Simulation summary

| Crystal | System | Theory | Remark | Thermodynamically stable charge state for all Fermi levels in the Si0.5Ge0.5 gap [e] |
|---|---|---|---|---|
| O vacancy with added 2 H near the interface of SiO2 on relaxed Si0.5Ge0.5(001) | within non-crystalline SiO2, 0.0 Å from interface no. 1 | HISS | one site in one model; shallow levels aren't counted | 0.00 |